Computed values

formula & system & functional & remark & result \\
\hline
B in place of one Al atom in the top plane of the Al/Sc-terminated Al3Sc(111) surface & B relaxes off the site & RPBE on rescaled rev-vdW-DF2 geometries & the same calculation in rev-vdW-DF2 missed its lab check on pure metals & formation energy of substitutional B at the Al site relative to BH$_3$(g) − 3/2 H$_2$(g) and Al(s) 0.97 eV; energy change on moving the impurity to this site from an equivalent site 4.9 Å below the surface -0.29 eV \\
a-InGaZnO$_4$ (low density, 5.53 g/cc) & O atom (bonded to 3 Ga; 2.98 Å from the defect) at an O vacancy (charge 0; the missing O was bonded to 1 In, 1 Ga and 2 Zn; nearest metals Ga at 1.6 Å, Zn at 1.8 Å, In at 2.2 Å, Zn at 2.6 Å and Ga at 3.5 Å) & r2SCAN & such values missed their lab check; a learned potential made the glass & C_Q(¹⁷O) 5.22 MHz; η$_Q$ 0.28 \\
chlorine-terminated Si(001)-2×1 surface, in-plane strain +1.5% (positive = tensile) & reaction H2(g) + Cl* → H* + HCl(g) (exchange with a surface group; the two bonds swap partners) at a surface Si atom, in-plane supercell area 2.44 nm² & ωB97M-V//r2SCAN+rVV10 with a CCSD(T) cluster correction & not checked against measurements & reactant adsorption energy (negative if bound) -0.04 eV; reaction energy after desorption of the gaseous product, relative to the separated reactants 0.71 eV; reaction energy from separated reactants to adsorbed products, before desorption 0.57 eV; ΔE$_{des}$ of the gaseous product 0.13 eV \\
hydroxylated (101) surface of α-cristobalite SiO$_2$, 4.9 OH nm⁻², all single silanols & reaction O-H* + SiH4 → O-SiH3* + H2 (first ligand exchange), in-plane supercell area 1.63 nm² & rev-vdW-DF2//r2SCAN+rVV10 & r2SCAN+rVV10 missed its lab check on barriers & ΔE‡ (from the adsorbed state) 1.59 eV; E$_{TS}$ − E(separated reactants) 1.39 eV; activation energy of the reverse reaction starting from the adsorbed products 2.29 eV; maximum uphill energy along the full pathway through desorption, from any state to any later one 1.59 eV \\
clean (110) facet of W & HfI4 adsorbed on a full inhibitor layer of acetic acid (bound by AcOH → C2H3O2* + ½ H2; 7.4 per nm²), in-plane cell area 1.48 nm² & r2SCAN+rVV10 & - & closest I···H contact, I of the molecule to H of an inhibitor 3.29 Å; height of the precursor's Hf relative to the undisturbed layer's topmost non-H atom 4.2 Å; net QTAIM (Bader) charge of the adsorbed species -0.11 e \\
β-Si$_3$N$_4$(0001) with NH$_2$ and NH coverages of 6.0 and 6.0 nm⁻² & band of the scissor of NH2 bonded to two Si (one mode per cell) at the reacting site after the step N-H* + MoCl5 → N-MoCl4* + HCl, 1.5 nm² per periodic cell & rev-vdW-DF2 & not checked against measurements; the product may have lower forms & infrared band strength per cell for out-of-plane polarisation 21 km/mol \\
O-covered TiN(111) (1 ML O in the sites the next N layer would occupy), 1/3 of the O carrying H & reaction Ru(chd)(CO)3 → Ru(chd)(CO)2* + CO (Ru(chd)(CO)3 = tricarbonyl(1,3-cyclohexadiene)ruthenium), surface cell area 0.93 nm², p = 10 Pa & transition-state theory on optB88-vdW//r2SCAN+rVV10 & not checked against measurements & E$_a$,des of the gaseous product at 250 °C (Arrhenius) 0.25 eV; log10 k$_{des}$ (k$_{des}$ in s⁻¹) for the gaseous product at 250 °C 12.1 \\
gaseous SeBr4⁺ & doublet, rearranged, cation of: selenium tetrabromide & ωB97X-D3(BJ) & - & E$_{ZPE}$ 0.086 eV; maximum harmonic wavenumber ν̃_max 356 cm-1 \\
gas-phase DEA reaction POBr + e⁻ → PBr⁻ + O & - & r2SCAN-D4//ωB97X-D3(BJ) & not checked against measurements & thermodynamic threshold energy at 0 K 5.19 eV \\
polar o-phase (Pca21) HfO$_2$ (110) film with 8 layers of metal ions and vacuum on both sides & polar axis [001], 3 added O (peroxo) per side per 36 Å² cell & r2SCAN+rVV10 & not checked against measurements & distance between cation planes 7 and 8, counting from the side with the higher vacuum potential 1.567 Å \\
gas-phase dissociative electron attachment e⁻ + SnMe3(GeH3) → SnMe2(GeH3) + CH3⁻ & - & B2GP-PLYP-D3(BJ)//ωB97X-D3(BJ) & not checked against measurements & thermodynamic threshold energy at 0 K 2.90 eV \\
In-Ga-Zn oxide (amorphous, 3:2:1 metal atomic ratio) & O atom (bonded to 1 In and 2 Ga; 3.32 Å from the defect) at an O vacancy (charge 0; the missing O was bonded to 3 In and 1 Ga; nearest metals In at 1.4 Å, Ga at 2.1 Å, In at 2.3 Å, In at 2.6 Å and Zn at 3.3 Å) & r2SCAN & not checked against measurements; a learned potential made the glass; it may ionize in a larger cell; with the core hole its sign may differ & ΔE$_B$(O 1s, initial state) with respect to the pristine-film O average 0.31 eV; initial-state oxygen 1s core-electron binding energy minus that of the same atom without the defect -0.09 eV \\
polar o-phase (Pca21) ZrO$_2$ (111) film with 8 layers of metal ions and vacuum on both sides & polar direction c, 46 Å² surface cell with 1 H⁺ attached to the negative face and 1 OH⁻ to the positive face & one-shot HSE06 on r2SCAN+rVV10 orbitals and geometries & not checked against measurements & surface energy per unit area (mean of both faces, relative to the crystal and free H2O at 0 K) 0.9 J/m2; energy with respect to the bulk monoclinic (P21/c) phase and isolated H$_2$O at 0 K 226.0 meV per cation; parent-crystal ΔE vs. bulk monoclinic (P21/c) 62.4 meV per cation; ΔE per surface charge pair added by H$_2$O uptake, vs. the bare slab (negative if favorable) -2.307 eV \\
a vacancy of N at the 180° domain wall on (21-30) in wurtzite AlN & an IDB* with a kink every 2½ cells, whose step moves those kinks, charge +3, one defect per 123 Å² of wall & r2SCAN on r2SCAN+rVV10 geometries & not checked against measurements; uncorrected for its images' field, which can attract the wall & binding energy of the defect to the domain wall, positive for attraction 0.500 eV; absolute domain-to-domain energy difference of the defect 0.000 eV \\
the reaction Ru(Me-amd)* + H* → Ru* + HMe-amd* on Ru/Si-terminated CsCl-type RuSi(110) & HMe-amd: N,N'-dimethylacetamidine, Me-amd: N,N'-dimethylacetamidinate & harmonic transition-state theory on optB88-vdW//rev-vdW-DF2 & the same calculation in rev-vdW-DF2 missed its lab check on barriers; only an estimate, as no saddle converged & 200 °C forward rate constant per site at unit coverages, log10(k/s⁻¹) -1.5; 300 °C forward rate constant per site at unit coverages, log10(k/s⁻¹) 0.7; 400 °C forward rate constant per site at unit coverages, log10(k/s⁻¹) 2.3; log₁₀(k_−1/s⁻¹), reverse step, per site with θ = 1 for each reacting adsorbate, T = 300 °C 7.5 \\
In-Ga-Zn oxide (amorphous, 2:1:3 metal atomic ratio) & In atom (bonded to 5 O; 3.21 Å from the defect) at interstitial H (charge -1; as a hydroxyl; nearest metals Zn at 2.5 Å, Zn at 2.5 Å, Zn at 2.6 Å, In at 2.7 Å and In at 2.7 Å) & r2SCAN & not checked against measurements; a learned potential made the glass; metals trap two of the electrons, and in HSE06 such forms are almost never as stable as charge +1; includes a lasting rearrangement of the glass; without the cell's charged background, about 0.2 eV higher per unit of positive charge; with the core hole its sign may differ & ΔE$_B$(In 1s, initial state) with respect to the pristine-film In average 0.47 eV; initial-state indium 1s core-electron binding energy minus that of the same atom without the defect 0.17 eV \\
wurtzite AlN with 16.7% Mg and 16.7% Si on the cation sublattice & (0001) film, in-plane biaxial strain -2%, a single quasi-random Al$_{32}$Mg$_8$Si$_8$N$_{48}$ configuration & PBEsol & the same calculation in HSE06 missed its lab check & calculated E$_{gap}$ (counting any defect levels) 2.9 eV \\
intermediate in the aqueous cleavage of the Ge-Cl bond of Ge(OH)3-Cl by F⁻ & 3 further explicit waters, etchant at 1 mol/L, associative path; at this point: adduct & ωB97M-V/SMD//B3LYP-D4 & - & WBI(Ge–Cl_leaving) 0.54; intrinsic atomic orbital (IAO) charge on the Ge center 1.66 e; IAO-derived partial atomic charge on the Cl being displaced -0.56 e; Wiberg bond index of the newly formed Ge–F bond 0.48 \\
interfacial W in the Ru(0001)/Ti(0001) coincidence cell & solute coverage 1 atom per 1.01 nm², 16:13 coincidence cell, 13.9° rotation, Ti strained 2.2% and 2.2% & PBEsol & not checked against measurements; an idealized interface, with no sites tried inside the Ti & E$_{seg}$,min (from a bulk Ru substitutional site, negative if bound) -0.14 eV \\
the aqueous conversion of [Pb(C2O4)(H2O)2] (distorted seesaw, singlet, ligand bound by 2 carboxyl O) to [Pb(C2O4)(H2O)] (trigonal pyramidal, singlet, ligand bound by 2 carboxyl O) & balanced by liquid water; ligand, in any protonation state: oxalate & PBE0-D3(BJ)/SMD//B3LYP-D4 with no outer waters & not checked against measurements & standard-state Gibbs free energy change (25 °C) -2.5 kJ mol⁻¹ \\
ZnEt2 adsorbed on bare α-Al2O3(0001) & adsorbed as the whole molecule, 0.73 per square nanometre & ωB97M-V//r2SCAN+rVV10 & not checked against measurements; at best metastable, as a reacted form is lower in r2SCAN+rVV10 & adsorbate binding energy E$_b$ (more negative = stronger binding) -2.17 eV \\
aqueous-phase rupture of the Si–O linkage by HF in zirconium silicate modeled as the cluster Si(OH)$_3$-OZr(OH)$_3$ & associative pathway, 3 additional explicit waters, etchant concentration 1 mol/L & r2SCAN-D4/SMD//B3LYP-D4 & this method missed its lab check; the change with temperature is unreliable; the metal has fewer neighbors than in many solids, so may react far more easily than its film; the metal may hold too few waters; forms with a further bridge, which can be much lower, were left out & per-bond log10 TST rate (rate in s⁻¹) for 1 M etchant at T = 80 °C 2.9 \\
gaseous Ru(CO)3(thf) & name: tricarbonyl(tetrahydrofuran)ruthenium & binary-encounter-Bethe (BEB) theory on Hartree-Fock orbitals with an ωB97M-V threshold & not checked against measurements; Hartree-Fock's electronic state may differ from DFT's & electron-impact ionisation rate coefficient for Maxwellian electrons at kT = 2 eV 9.6e-16 m³/s; electron-impact ionisation rate coefficient for Maxwellian electrons at kT = 3 eV 5.6e-15 m³/s; electron-impact ionisation rate coefficient for Maxwellian electrons at kT = 5 eV 3e-14 m³/s; electron-impact ionisation rate coefficient for Maxwellian electrons at kT = 10 eV 1.5e-13 m³/s \\
Cr + Pt system (two neutral atoms in free space) & lowest electronic state obtained, classical binary collision, repulsive part of the potential only, energy in the centre-of-mass frame & scalar-relativistic CCSD(T) & not checked against measurements; less sure, as one determinant describes the pair poorly & transport cross section at 100 eV 4.13 Å²; transport cross section at 300 eV 2.70 Å²; transport cross section at 1000 eV 1.56 Å²; transport cross section at 3000 eV 0.860 Å² \\
gaseous WCl2(OH) & name: dichloro(hydroxo)tungsten & r2SCAN-D4//ωB97X-D3(BJ) & not checked against measurements & vertical ionization energy 8.06 eV; vertical electron affinity EA_v 1.05 eV \\
SiH$_3$_ads → SiH$_2$_ads + H_ads on silicon-terminated Mo$_3$Si(110) & - & RPBE//rev-vdW-DF2 & not checked against measurements & reaction energy at infinite separation of the adsorbed species 0.14 eV \\
antipolar orthorhombic Hf$_{0.5}$Zr$_{0.5}$O$_2$ (Pbca) with 12.5 cat.% Y, 6.25 cat.% Ti and charge-compensating oxygen vacancies (3.12% of O sites) & σ = 0, single SQS configuration, Hf$_{13}$Zr$_{13}$Y$_4$Ti$_2$O$_{62}$ & LDA & not checked against measurements & shortest cell edge in the pseudocubic setting 5.004 Å; b$_{pc}$ (a$_{pc}$ ≤ b$_{pc}$ ≤ c$_{pc}$) 5.060 Å; largest pseudocubic lattice parameter 5.191 Å \\
polar orthorhombic (Pca21) HfO2 with Nb on 3.12% of the cation sites and N on 1.56% of the anion sites & stress-free, one quasi-random Hf31NbO63N cell & LDA & not checked against measurements & average high-frequency dielectric constant ε$_∞$ 5.28 \\
gaseous MoF3 & name: molybdenum trifluoride & CCSD(T)//ωB97X-D3(BJ) & not checked against measurements & vertical ionization energy 9.92 eV; adiabatic ionization potential 9.55 eV; vertical electron affinity EA_v 1.08 eV \\
the gas-phase reaction Al(CH3CH(CH3)O)(CH3)2 + Si(NH2)4 → Al(NHSi(NH2)3)(CH3)2 + CH3CH(CH3)OH & second reactant: a molecular model of an amino group; surface modeled: silicon nitride & r2SCAN-D4//ωB97X-D3(BJ) & not checked against measurements; the saddle lies below the separated products & activation enthalpy at 298 K relative to the separated reactants on the singlet surface -43.6 kJ mol⁻¹ \\
clean NiSi(010) (Pnma setting, b the shortest axis) & surface Ni atom (bonded to 4 Si, and to Cl of the adsorbate; 0.2 Å above the adsorbate-free surface's top heavy atom) beside reacted GaCl3 (split into Cl2Ga (on Ni and Si) and Cl (on Si)), coverage 0.89 × 10¹⁴ cm⁻² & r2SCAN ΔSCF on r2SCAN+rVV10 geometries & its lab check passed, but had no case like this; the thin slab distorts; the surface is metastable, as it has a lower form; its calibration, in a metal, may not carry over; other products may be lower & E$_B$(Ni 2p3/2) (E$_F$ = 0, calibrated to one experimental line) 852.82 eV \\
clean In$_2$O$_3$(111) slab with the bixbyite structure & top In atom (originally bonded to 5 O) carrying 3 OiPr (the surface has 3 H on its O atoms), 1.78 nm² slab cell & r2SCAN+rVV10 & a state may be metastable & Bader net atomic charge (NAC) of In 1.91 e; sum of the Bader charges of the ligands -1.93 e; outward atomic displacement of In 1.11 Å; shortest bond length between the In atom and the surface 2.10 Å; residual coordination number of the In atom to the surface 2 \\